Computed values

Compound & Case & Functional & Remark & ⁴⁷Ti isotropic hyperfine coupling constant [MHz] & A_dip(⁴⁷Ti) (A∥ = A_iso + 2A_dip) [MHz] \\
\hline
anatase (TiO2) & vanadium substituting for titanium, charge +2, spin 1/2, about C1 symmetry, nucleus: Ti with 6 O at 1.84 to 2.07 Å, 2.07 Å from the atom with the most spin & HSE06 hybrid DFT & hardly checked against measurements for such a metal; a lower, rearranged state exists & 3.17 & -0.19 \\